Compound, Case, Functional, Remark, Result
Al2O3/In0.5Ga0.5As(110) interface with a nearby arsenic vacancy, "3.1 Å into the In0.5Ga0.5As from interface 1, the upper (110) face of In0.5Ga0.5As against Al2O3, at a site bonded to 2 Ga + 2 In", HSE06, one site in one model; one charge is only metastable; not converged with the cell's size; this method missed its lab check; includes rebonding, "vertical transition level relative to the valence band maximum of In0.5Ga0.5As, q = +2 → +1 0.36 eV; reorganization energy in the final charge state, q = +2 → +1 0.68 eV; offset ΔQ of the potential energy minima in the configuration coordinate diagram, +2/+1 30.0 amu^½ Å"
Zn vacancy with added H near the interface of amorphous Al2O3 on ZnO(11-20), 2.3 Å into the ZnO from interface 1, TASK, one site in one model; one charge is only metastable; the same calculation in HSE06 missed its lab check, Fermi level position above the ZnO VBM where the stable charge state changes between +2 and +1 -0.43 eV; Fermi level position above the ZnO VBM where the stable charge state changes between +1 and 0 -0.22 eV